hybrid DFT (HSE06) predicts that D022 niobium trialuminide in I4/mmm (applied [100]–[001] shear of +1.5%) has a density of states within about 0.2 eV of the Fermi level of 0.118 states/eV per atom, an energy relative to the unstrained cell of 1.270 meV/atom and a shear stress of 1.727 GPa.
DFT-PBEsol predicts that AgZnIn$_2$ in R$\bar{3}$m (under biaxial strain of +2.4% in the (0001) plane) has a density of states within about 0.2 eV of the Fermi level of 0.331 states/eV per atom, an energy relative to the unstrained cell of 5.436 meV/atom and a mean in-plane stress, positive in tension of 1.607 GPa.
DFT-PBEsol predicts that Nb$_7$Si in I4/mmm has a density of states within about 0.2 eV of the Fermi level of 1.055 states/eV per atom.
SCAN predicts that AgCu$_4$NiSn$_2$ in Pm has a density of states within about 0.2 eV of the Fermi level of 0.371 states/eV per atom.
v2-sregTM gives Ba$_2$InAsP in P2$_1$/m (P = 0.5 GPa) a density of states within about 0.2 eV of the Fermi level of 0.429 states/eV per atom.
DFT (LDA) predicts that Hf2MnIr2NiAl2 in P-4m2 has a density of states within about 0.2 eV of the Fermi level of 0.499 states/eV per atom.
DFT (r2SCAN) predicts that YLaAl$_4$ in F$\bar{4}$3m has a density of states within about 0.2 eV of the Fermi level of 0.624 states/eV per atom.
rMS-RPBEl predicts that Ta$_2$As$_2$P in Cm has a density of states within about 0.2 eV of the Fermi level of 0.555 states/eV per atom.
DFT-PBEsol predicts that MgSn2Sb2 in R-3m has a density of states within about 0.2 eV of the Fermi level of 0.279 states/eV per atom, a shear modulus (Hill average) of 24.28 GPa, a Young's modulus (Hill average) of 62.10 GPa, an elastic constant C11 of 86.38 GPa, an elastic constant C12 of 30.03 GPa and an elastic constant C13 of 33.67 GPa.
DFT (r2SCAN) gives Pt$_3$Ni$_7$ in Amm2 a density of states within about 0.2 eV of the Fermi level of 1.160 states/eV per atom, a spin polarisation near the Fermi level of -78.14 % and a largest spin moment on one atom of 0.871 μB.
vdW-DF2 gives CaMg$_2$Co in Cmcm a density of states within about 0.2 eV of the Fermi level of 0.706 states/eV per atom.
WC predicts that UPd2Sn3 in P6/mmm (remark: not the ground state) has a density of states within about 0.2 eV of the Fermi level of 1.380 states/eV per atom, a spin polarisation near the Fermi level of 66.66 % and a largest spin moment on one atom of 2.566 μB.
SCAN+rVV10 predicts that Hf2Ti4NiSb in Pm has a density of states within about 0.2 eV of the Fermi level of 0.915 states/eV per atom.
SCAN+rVV10 predicts that PbZnSSe in R-3m has a density of states within about 0.2 eV of the Fermi level of 0.015 states/eV per atom.
rVV10 predicts that AuCuO$_2$ in R$\bar{3}$m has a density of states within about 0.2 eV of the Fermi level of 0.482 states/eV per atom and a mean Fermi velocity of 3.346 10⁵ m/s.
DFT-PBEsol predicts that MoNi4 in I4/m (+1.5% uniaxial strain along [110]) has a density of states within about 0.2 eV of the Fermi level of 1.012 states/eV per atom, an energy relative to the unstrained cell of 1.667 meV/atom and a uniaxial stress, positive in tension of 3.416 GPa.
hybrid DFT (HSE06) gives W$_3$Se$_4$Te$_2$ in Cm (P = 4.5 GPa) a density of states within about 0.2 eV of the Fermi level of 0.294 states/eV per atom.
DFT (r2SCAN) gives CoSc$_2$O in R$\bar{3}$m (uniaxial strain ε = -3% along [0001]) a density of states within about 0.2 eV of the Fermi level of 0.661 states/eV per atom, a mean Fermi velocity of 3.228 10⁵ m/s, an energy relative to the unstrained cell of 7.743 meV/atom and a uniaxial stress, positive in tension of -6.406 GPa.
PBEsol+SOC predicts that SmAgTe$_2$ in R$\bar{3}$m has a density of states within about 0.2 eV of the Fermi level of 2.601 states/eV per atom, a largest spin moment on one atom of 5.308 μB and a largest orbital moment on one atom, in size of 1.982 μB.
hybrid DFT (HSE06) gives Pd2Cd in C2/m a density of states within about 0.2 eV of the Fermi level of 0.226 states/eV per atom.
LDA+SOC gives TiAuAl in P6$_3$/mmc (+1.5% biaxial strain in (10$\bar{1}$0), no Poisson relaxation) a density of states within about 0.2 eV of the Fermi level of 0.980 states/eV per atom.
DFT (r2SCAN) gives CaAgGa$_6$ in P4/mmm (P = 5 GPa) a density of states within about 0.2 eV of the Fermi level of 0.244 states/eV per atom.
hybrid DFT (HSE06) gives SmSc2O4Cl in P4/mmm a density of states within about 0.2 eV of the Fermi level of 0.256 states/eV per atom, a spin polarisation near the Fermi level of 100 % and a largest spin moment on one atom of 4.956 μB.
DFT (r2SCAN) predicts that TaW$_3$ in Immm has a density of states within about 0.2 eV of the Fermi level of 0.350 states/eV per atom and a mean Fermi velocity of 7.958 10⁵ m/s.
DFT (r2SCAN) gives Sc$_4$PdPt$_3$ in R$\bar{3}$m a density of states within about 0.2 eV of the Fermi level of 0.552 states/eV per atom.
r2SCAN+rVV10 predicts that Zr$_4$NiPtGe$_2$Si$_2$ in Cm has a density of states within about 0.2 eV of the Fermi level of 0.461 states/eV per atom.
DFT (r2SCAN) gives Mn$_4$Cu$_3$Al in Immm (P = 6 GPa) a density of states within about 0.2 eV of the Fermi level of 0.703 states/eV per atom.
hybrid DFT (HSE06) predicts that Ru2AgCu5 in P3m1 (remark: doubtful: the average over energy may be far from the value at the Fermi level itself, and can even change the other way) has a density of states within about 0.2 eV of the Fermi level of 0.415 states/eV per atom.
DFT-PBEsol predicts that Hf2GaN in R-3m (-1% uniaxial strain along [11-20]) has a density of states within about 0.2 eV of the Fermi level of 0.342 states/eV per atom, a mean Fermi velocity of 5.163 10⁵ m/s, an energy relative to the unstrained cell of 1.198 meV/atom and a uniaxial stress, positive in tension of -2.478 GPa.
rSCAN predicts that MnCu$_4$Cd$_5$ in P4/mmm has a density of states within about 0.2 eV of the Fermi level of 0.298 states/eV per atom and a largest spin moment on one atom of 3.975 μB.
r2SCAN+SOC predicts that Fe$_3$Al (triiron aluminide) in I4/mmm has a density of states within about 0.2 eV of the Fermi level of 0.800 states/eV per atom, a largest spin moment on one atom of 2.515 μB and a largest orbital moment on one atom, in size of 0.064 μB. In experiments on Fe3Al (ordered bcc, Fm-3m), the ordered moment is 2.14 μB (for Fe, Fe site with eight Fe neighbours).
DFT-PBEsol predicts that TiHf$_2$TaSi$_4$ in Pmmm (uniaxial strain ε = +0.75% along [100]) has a density of states within about 0.2 eV of the Fermi level of 0.519 states/eV per atom, an energy relative to the unstrained cell of 0.429 meV/atom and a uniaxial stress, positive in tension of 1.188 GPa.